Calculated properties

[DFT (HSE06)] MnSiF6 (R-3), start: HSE06: band gap of the HSE06 run from which G0W0 starts = 6.86 eV